DFT results

## iron monoantimonide (FeSb) [P6$_{3}$/mmc, #194]
GGA-PBEsol results
mean density of states in a window of roughly ±0.2 eV centred on E$_{F}$: 0.883 states/eV per atom
⟨v$_{F}$⟩: 3.293 10⁵ m/s
spin polarization ratio near the Fermi energy: -38.08 %
largest local magnetic moment (spin contribution): 1.223 μB

## hafnium disilicide (HfSi$_{2}$), (001) slab, ~9 Å thick, outermost Hf replaced by Zr
r²SCAN results
mean density of states in a window of roughly ±0.2 eV centred on E$_{F}$: 0.333 states/eV per atom

## In$_{2}$BAs$_{3}$ [Imm2, #44]
GGA-PBEsol results
mean density of states in a window of roughly ±0.2 eV centred on E$_{F}$: 0.032 states/eV per atom

## NbSnS$_{4}$ [P2/m, #10]
SCAN results
mean density of states in a window of roughly ±0.2 eV centred on E$_{F}$: 0.426 states/eV per atom

## AuCuSn2 [Imm2], (010) surface, 5.3 Å film
GGA-PBE results
mean density of states in a window of roughly ±0.2 eV centred on E$_{F}$: 0.588 states/eV per atom

## HfZr$_{2}$CN$_{2}$ (001) [Immm, #71], 9.8 Å thick film
revPBE results
mean density of states in a window of roughly ±0.2 eV centred on E$_{F}$: 0.400 states/eV per atom

## distrontium cuprate (Sr$_{2}$CuO$_{3}$) [Immm, #71]
GGA-PBE results
mean density of states in a window of roughly ±0.2 eV centred on E$_{F}$: 0.124 states/eV per atom

## orthorhombic platinum silicide (001) [Pnma, #62], 6.0 Å thick film
GGA-PBE results
mean density of states in a window of roughly ±0.2 eV centred on E$_{F}$: 0.533 states/eV per atom

## TiVO$_{4}$ (100) [Cmmm, #65], 13.0 Å thick film
GGA-PBE results
mean density of states in a window of roughly ±0.2 eV centred on E$_{F}$: 0.270 states/eV per atom
spin polarization ratio near the Fermi energy: 99.43 %
largest local magnetic moment (spin contribution): 0.960 μB

## bcc indium (111), 20.4 Å thick film
r²SCAN results
remark: doubtful
mean density of states in a window of roughly ±0.2 eV centred on E$_{F}$: 0.353 states/eV per atom

## MoP, (10-10) film, about 8 Å thick, with As for the outermost P
LDA results
mean density of states in a window of roughly ±0.2 eV centred on E$_{F}$: 0.606 states/eV per atom

## FeCoNi [P3m1]
LDA results
mean density of states in a window of roughly ±0.2 eV centred on E$_{F}$: 1.516 states/eV per atom
⟨v$_{F}$⟩: 2.259 10⁵ m/s
spin polarization ratio near the Fermi energy: -30.12 %
largest local magnetic moment (spin contribution): 2.014 μB

## NbRu$_{2}$Al [P4/mmm, #123]
GGA-PBEsol results
mean density of states in a window of roughly ±0.2 eV centred on E$_{F}$: 0.310 states/eV per atom
⟨v$_{F}$⟩: 4.424 10⁵ m/s

## SnCdSeTe [R3m, #160]
GGA-PBEsol results
mean density of states in a window of roughly ±0.2 eV centred on E$_{F}$: 0.208 states/eV per atom
⟨v$_{F}$⟩: 5.034 10⁵ m/s

## indium antimonide (InSb), (100) slab, ~12 Å thick, outermost Sb replaced by N
LDA results
remark: doubtful
mean density of states in a window of roughly ±0.2 eV centred on E$_{F}$: 0.299 states/eV per atom

## Mn$_{2}$SbPSe$_{6}$ [R3, #146], nanosheet, 2L
GGA-PBEsol results
mean density of states in a window of roughly ±0.2 eV centred on E$_{F}$: 0.350 states/eV per atom
spin polarization ratio near the Fermi energy: 99.48 %
largest local magnetic moment (spin contribution): 4.066 μB

## PtPdGeSi (010) [P2$_{1}$/m, #11], 3.6 Å thick film
GGA-PBEsol results
mean density of states in a window of roughly ±0.2 eV centred on E$_{F}$: 0.642 states/eV per atom

## TiOCl [Pmmn]
LDA results
mean density of states in a window of roughly ±0.2 eV centred on E$_{F}$: 0.525 states/eV per atom

## ruthenium diboride (RuB$_{2}$) [Pmmn, #59], (100) slab, 7.1 Å thick film
rVV10 results
mean density of states in a window of roughly ±0.2 eV centred on E$_{F}$: 0.311 states/eV per atom

## orthorhombic arsenic
PBEsol+D3(BJ) results
mean density of states in a window of roughly ±0.2 eV centred on E$_{F}$: 0.092 states/eV per atom

## Ti [Fm-3m], (001) surface, 6.2 Å film
GGA-PBE results
mean density of states in a window of roughly ±0.2 eV centred on E$_{F}$: 2.348 states/eV per atom

## lacunar spinel GaNb$_{4}$Se$_{8}$ (001), 10.4 Å thick film
LDA results
mean density of states in a window of roughly ±0.2 eV centred on E$_{F}$: 0.393 states/eV per atom

## MoGeSi (010) [P2$_{1}$/m, #11], 5.1 Å thick film
GGA-PBE results
mean density of states in a window of roughly ±0.2 eV centred on E$_{F}$: 0.588 states/eV per atom

## CeLaTe$_{6}$ [Amm2, #38], nanosheet, 2L
LDA results
remark: doubtful
mean density of states in a window of roughly ±0.2 eV centred on E$_{F}$: 0.770 states/eV per atom
spin polarization ratio near the Fermi energy: 57.02 %

## Sc$_{3}$Al, (111) slab, ~10 Å thick, outermost Sc replaced by Mg
GGA-PBE results
mean density of states in a window of roughly ±0.2 eV centred on E$_{F}$: 1.006 states/eV per atom

## LaNi$_{2}$P$_{2}$ (100) [I4/mmm, #139], 4.0 Å thick film
LDA results
mean density of states in a window of roughly ±0.2 eV centred on E$_{F}$: 0.581 states/eV per atom

## RuIrO$_{4}$ (010) [Cmmm, #65], 12.6 Å thick film
LDA results
mean density of states in a window of roughly ±0.2 eV centred on E$_{F}$: 0.555 states/eV per atom

## Ta$_{3}$B$_{2}$, (100) slab, ca. 9 Å thick
GGA-PBEsol results
mean density of states in a window of roughly ±0.2 eV centred on E$_{F}$: 0.527 states/eV per atom

## CsK (101) [P4/mmm, #123], 11.7 Å thick film
WC results
mean density of states in a window of roughly ±0.2 eV centred on E$_{F}$: 0.930 states/eV per atom

## HfCoSi, (110) slab, ~8 Å thick, indexed on the ordered crystal's axes
GGA-PBEsol results
mean density of states in a window of roughly ±0.2 eV centred on E$_{F}$: 0.768 states/eV per atom
largest local magnetic moment (spin contribution): 0.000 μB

## titanium nitride (TiN)
AM05 results
mean density of states in a window of roughly ±0.2 eV centred on E$_{F}$: 0.423 states/eV per atom
⟨v$_{F}$⟩: 7.045 10⁵ m/s

## CdSnSb$_{2}$ [R3m, #160]
GGA-PBEsol results
mean density of states in a window of roughly ±0.2 eV centred on E$_{F}$: 0.216 states/eV per atom
⟨v$_{F}$⟩: 4.681 10⁵ m/s